{"formula": "Mg3Zn2HgO6", "sg": "C2, #5", "case": "(100) facet, 4.9-Å-thick slab", "xc": "DFT (PBEsol)", "surface energy [J m-2]": 1.16}
{"formula": "Cu2GeTe3", "sg": "Imm2", "case": "(100) surface, 6.4 Å film", "xc": "DFT (PBEsol)", "surface energy [J m-2]": 0.39}
{"formula": "CoAgCu", "sg": "P3m1, #156", "case": "(11-20) facet, 5.3-Å-thick slab", "xc": "r2SCAN meta-GGA", "remark": "not the ground state; doubtful: it includes the strain energy of another functional's geometry", "surface energy [J m-2]": 1.36}
{"formula": "corundum-type In2O3", "sg": "R-3c", "case": "(0001) surface, 9.7 Å film", "xc": "PET-OMat-S (machine-learned potential)", "surface energy [J m-2]": 1.04}
{"formula": "ZnGa2S4", "sg": "I-42m, #121", "case": "(101) facet, 9.3-Å-thick slab", "xc": "MACE-MPA-0 (machine-learned potential)", "surface energy [J m-2]": 0.45}
{"formula": "GaAl2N3", "sg": "P-3m1, #164", "case": "(11-20) facet, 7.3-Å-thick slab", "xc": "DFT (PBEsol)", "surface energy [J m-2]": 2.90}
{"formula": "InGaTe2", "sg": "R-3m, #166", "case": "(11-20) facet, 4.2-Å-thick slab", "xc": "DFT (PBEsol)", "surface energy [J m-2]": 0.21}
{"formula": "Mo3B2", "sg": "P4/mbm", "case": "(100) surface, 9.0 Å film", "xc": "r2SCAN meta-GGA", "remark": "doubtful: it includes the strain energy of another functional's geometry", "surface energy [J m-2]": 3.19}
{"formula": "CsSrBr3", "sg": "Pnma", "case": "(100) surface, 16.8 Å film", "xc": "PBE+D4", "remark": "doubtful: it includes the strain energy of another functional's geometry", "surface energy [J m-2]": 0.28}
{"formula": "GaAlNP", "sg": "P3m1, #156", "case": "(11-20) facet, 7.0-Å-thick slab", "xc": "DFT (PBE)", "surface energy [J m-2]": 0.30}
{"formula": "MgO", "case": "(110) facet, 7.5-Å-thick slab", "xc": "DFT (PBE)", "surface energy [J m-2]": 2.19, "observed": "MgO (Fm-3m): mean surface energy = 1 J/m² (298 K)"}
{"formula": "wurtzite HgTe", "case": "(10-10) facet, 8.0-Å-thick slab", "xc": "r2SCAN meta-GGA", "surface energy [J m-2]": 0.11}
{"formula": "Li3Sb", "sg": "P63/mmc, #194", "case": "(11-20) facet, 6.8-Å-thick slab", "xc": "PBE+D3", "remark": "doubtful: it includes the strain energy of another functional's geometry", "surface energy [J m-2]": 0.80}
{"formula": "ScTaO4", "sg": "P-1", "case": "(010) surface, 15.3 Å film", "xc": "MACE-MPA-0 (machine-learned potential)", "surface energy [J m-2]": 1.62}
{"formula": "Mg2Zn4S3Te3", "sg": "Cm, #8", "case": "(010) facet, 12.4-Å-thick slab", "xc": "r2SCAN meta-GGA", "surface energy [J m-2]": 0.17}
{"formula": "ZrCuSiAs", "sg": "P4/nmm, #129", "case": "(100) facet, 7.3-Å-thick slab", "xc": "optB88-vdW", "remark": "doubtful: it includes the strain energy of another functional's geometry", "surface energy [J m-2]": 1.81}
{"formula": "rutile MoO2", "case": "(001) facet, 8.0-Å-thick slab", "xc": "DFT (PBE)", "surface energy [J m-2]": 1.24}
{"formula": "monoclinic Cu2GeS3", "case": "(010) facet, 5.6-Å-thick slab", "xc": "r2SCAN meta-GGA", "remark": "doubtful: it includes the strain energy of another functional's geometry", "surface energy [J m-2]": 0.46}
{"formula": "In4AlP4As", "sg": "R3m", "case": "(11-20) surface, 6.2 Å film", "xc": "DFT (PBE)", "remark": "doubtful: it includes the strain energy of another functional's geometry", "surface energy [J m-2]": 0.61}
{"formula": "CuPt-ordered Ga2PAs", "case": "(11-20) facet, 6.0-Å-thick slab", "xc": "DFT-LDA", "remark": "doubtful: it includes the strain energy of another functional's geometry", "surface energy [J m-2]": 0.98}
{"formula": "PbSiGe2", "sg": "R3m, #160", "case": "(11-20) facet, 10.6-Å-thick slab", "xc": "DFT (PBE)", "surface energy [J m-2]": 0.57}
{"formula": "Si2CGe", "sg": "Cm", "case": "(010) surface, 5.2 Å film", "xc": "PET-OMat-S (machine-learned potential)", "surface energy [J m-2]": 0.89}
{"formula": "3R-CuGaO2", "case": "(11-20) facet, 8.9-Å-thick slab", "xc": "DFT-LDA", "remark": "doubtful: it includes the strain energy of another functional's geometry", "surface energy [J m-2]": 1.27}
{"formula": "BaAg2As2", "sg": "I4/mmm", "case": "(100) surface, 9.0 Å film", "xc": "PET-MAD-S 1.6 (machine-learned potential)", "surface energy [J m-2]": 0.80}